Calculated properties

compound & space group & case & method & remark & result \\
\hline
pristine Mo(110) slab & - & band of the rock of CH3 bonded to Mo and Si (the 2nd highest in wavenumber of 3 such; 2 modes per cell) at the reacting site after the step SiHMe3 → SiMe3* + H*, cell covering 1.1 square nanometres & r2SCAN+rVV10 & not checked against measurements; the product may have lower forms & IR intensity per cell with the field normal to the surface 0.2 km/mol \\
adsorbate-free hexagonal-phase La₂O₃(0001) & - & ordered monolayer of the phosphonic acid C18H39O3P (R-PO(OH)2 → RPO3H* + H*, R = octadecyl, H* on a surface anion), coverage 4.99 molecules nm⁻², 2 per surface cell & rev-vdW-DF2 & protons moved, so the layer isn't quite the equation's product; includes a rearrangement of the surface & number of gauche defects in the chains 0 per cell; average number of bonds between adsorbate and surface, Nb 5 per molecule; mean bond length between adsorbate O and surface La 2.70 Å \\
amorphous La2Si2O7 & - & reaction La-O + H2S → La-SH + H-O of one molecule with one La-O bond, at one 2.64 Å bond picked for a low transition state and for a low product, with the attacked La bonded to 9 O, and the leaving O to 3 La at angles of 95° and 138° to the bond & PBE0-D3(BJ) on r2SCAN+rVV10 geometries & barely checked against measurements; a learned potential made the glass; other bonds change too; probably about 0.2 eV too low, to judge by coupled cluster on molecules; the search is unsure in glasses with a metal; the attacked bond doesn't fully break & transition state energy ETS (referenced to the free gas and pristine glass) -0.53 eV; transition-state energy above the molecule's lowest state beside the bond 0.20 eV \\
β-Si₃N₄(0001) with 6.0 × 10¹⁴ NH₂/cm² and 6.0 × 10¹⁴ NH/cm² & - & etch step (*N)2(*NH)Zr(NH2) + HF(g) + H2O(g) → (*N)2(*NH)ZrF + H2O(g) + NH3(g) (HF replacing NH2, with H2O as the proton's relay; Zr in place of the reacting Si atom; the site also has a dative bond to *NH), computational cell spanning 1.50 nm² in the surface plane & r2SCAN+rVV10 & a proton is already shared or passed in the adsorbed state & ΔE_ZPE (coadsorption of both molecules, before reaction) 0.21 eV \\
gaseous Ta(NtBu)Br2 & - & name: dibromo(tert-butylimido)tantalum & binary-encounter-Bethe (BEB) theory on G0W0 levels//ωB97X-D3(BJ) & not checked against measurements & total cross section for ionization by electron impact at 10 eV 0.282 Å²; total cross section for ionization by electron impact at 12 eV 1.44 Å²; total cross section for ionization by electron impact at 15 eV 5.22 Å²; total cross section for ionization by electron impact at 20 eV 11.8 Å²; total cross section for ionization by electron impact at 30 eV 20.3 Å²; total cross section for ionization by electron impact at 50 eV 26.4 Å² \\
zinc-blende GaAs & No. 216 & complex of beryllium on the gallium site and an arsenic vacancy (BeGa–VAs), most stable geometry for each charge state & DFT (r2SCAN) & - & lowest eigenvalue of the elastic dipole tensor in charge state +2, with the Fermi level at the VBM (positive for lattice expansion) 4.5 eV; intermediate principal value of the elastic dipole tensor (positive = expansive) for charge state +2, Fermi level at the VBM 4.5 eV; highest principal component of the elastic dipole tensor, P_max (charge state +2, Fermi level at the valence band maximum, positive for expansion of the host) 5.7 eV \\
bixbyite In₂O₃ & No. 206 & nitrogen on the oxygen site (NO), M_tot = 2 μ_B at q = +3, M_tot = 1 μ_B at q = +2 & hybrid DFT (HSE06) & the host also self-traps holes; such barriers missed their lab check, and real ones can be far lower & classical hole-capture energy barrier from the crossing of the configuration-coordinate curves, initial charge +2 0.00 eV \\
reactant complex of the gas-phase protolysis Ni(Me-amd)2 + HCOOH → Ni(Me-amd)(HCOO) + HMe-amd & - & singlet; HMe-amd: N,N'-dimethylacetamidine, Me-amd: N,N'-dimethylacetamidinate & PW6B95-D3(BJ)//ωB97X-D3(BJ) & not checked against measurements & enthalpy relative to the separated reactants at 298 K -49.5 kJ/mol \\